Computed values

Sn on Ga's site near the interface of amorphous SiO2 on β-Ga2O3(-201), β-Ga2O3, 2.6 Å from interface 1; HISS (remark: one site in one model; shallow levels aren't counted); stable charge across the gap of β-Ga2O3 1 e
a Ga vacancy with added 3 H near the interface of amorphous Al2O3 on β-Ga2O3(-201), 2.3 Å into the β-Ga2O3 from interface 1; r2SCAN meta-GGA (remark: one site in one model; shallow levels aren't counted); stable charge across the gap of β-Ga2O3 0.00 e